First-principles data

- amorphous Zr94Sc6 oxide: r²SCAN+rVV10 (remark: a learned potential made the glass) high-frequency relative permittivity (ε∞) 4.73, εs 24.0
- non-crystalline Si₀.₅₂Al₀.₄₈O₁.₂₈N₀.₃₂: r²SCAN+rVV10 (remark: a learned potential made the glass) high-frequency relative permittivity (ε∞) 2.78, εs 6.73
- amorphous Hf59Al41 oxynitride with 42% N: r²SCAN+rVV10 (remark: a learned potential made the glass) high-frequency relative permittivity (ε∞) 4.85, εs 17.7
- non-crystalline Al₀.₇₇La₀.₂₃O₁.₀₂N₀.₃₂: r²SCAN+rVV10 (remark: a learned potential made the glass) high-frequency relative permittivity (ε∞) 3.56, εs 13.4